First-principles data

harmonic transition-state theory on optB88-vdW//rev-vdW-DF2 gives the decomposition of surface-bound CH2OH to surface-bound CHOH and hydrogen adatom on Mo(110) (remark: the same calculation in rev-vdW-DF2 missed its lab check on barriers) a log10 k_fwd (s⁻¹) at 200 °C of 7.0, a log10 k_fwd (s⁻¹) at 300 °C of 8.1, a log10 k_fwd (s⁻¹) at 400 °C of 8.8 and a 300 °C reverse rate constant per site at unit coverages, log10(k/s⁻¹) of 5.8. harmonic transition-state theory on RPBE//rev-vdW-DF2 predicts that the reaction Ru(Me-amd)2(CO)* → Ru(Me-amd)(CO)* + Me-amd* on Ru/Si-terminated CsCl-type RuSi(110) (Me-amd: N,N'-dimethylacetamidinate) has a log10 k_fwd (s⁻¹) at 200 °C of 7.6, a log10 k_fwd (s⁻¹) at 300 °C of 8.6, a log10 k_fwd (s⁻¹) at 400 °C of 9.3 and a 300 °C reverse rate constant per site at unit coverages, log10(k/s⁻¹) of 1.4.